r²SCAN predicts that the oxygen-vacancy–hydrogen complex near the interface of Al₂SiO₅-capped GaN(0001) (0.8 Å into the amorphous Al2SiO5 from interface 1, the Ga face, (0001), of GaN against Al2SiO5) (remark: one site in one model; a lower structure may be missing; the passivant doesn't stay bonded at the defect; not checked against measurements) has a binding energy (positive if bound) relative to interstitial H 2.8 Å into the amorphous Al2SiO5 (Fermi level at the VBM of GaN) of -0.66 eV and a binding energy (positive if bound) relative to interstitial H 2.8 Å into the amorphous Al2SiO5 (Fermi level at mid-gap of GaN) of -0.66 eV.